Computed values

According to PET-OMAD-S (machine-learned potential), TaRb3O8 (space group I-42m, #121) has a lowest Γ-point phonon frequency excluding acoustic modes (imaginary reported as negative) of 32.87 cm⁻¹. At the DFT-PBEsol level, AlYN2 (space group P3m1, #156) (remark: without LO-TO splitting) shows an ω_max(Γ) of 705 cm⁻¹.